Compound & Symmetry & Method & Remark & Result & experiment \\
\hline
AgVO$_2$(IO$_3$)$_2$ & Pccn, orthorhombic & r²SCAN & - & lattice constant a 10.695 Å; lattice constant b 17.814 Å; lattice constant c 14.133 Å & - \\
TlTiO(PO$_4$) & Pna2$_1$, orthorhombic & HSEsol & - & static dielectric constant 22.9 & - \\
cubic SrF2 & Fm-3m & MS2 & - & lattice constant a 5.790 Å & a = 5.794 Å (fluorite type (C1)) \\
α-MoO$_3$ & - & revPBE & it relaxed far from the starting structure; the highest polar mode's & TO phonon at Γ 1017 cm⁻¹ & - \\